Computed values

r2SCAN meta-GGA predicts that AcSbO3 [R3c] has a net magnetic moment μ of 0.00 μ_B/atom.

r2SCAN meta-GGA predicts that Cs6Rb3AuO [Ama2, #40] has a net magnetic moment μ of 0.05 μ_B/atom.

r2SCAN meta-GGA predicts that Zr6PtPb [Pm-3, #200] has a net magnetic moment μ of 0.00 μ_B/atom.

r2SCAN meta-GGA gives SrLu3GaSiO9 [P2_1/c, #14] a net magnetic moment μ of 0.00 μ_B/atom.

r2SCAN meta-GGA predicts that Sc2ZnB6 [Pmma, #51] has a net magnetic moment μ of 0.00 μ_B/atom.

r²SCANh gives La2Bi4O9 [C2, #5] a net magnetic moment μ of 0.00 μ_B/atom.

r²SCAN+rVV10 predicts that GeAs2Te4 [C2/m] has a net magnetic moment μ of 0.00 μ_B/atom.

r2SCAN meta-GGA predicts that ScTiCoZn [F-43m] has a net magnetic moment μ of 0.05 μ_B/atom.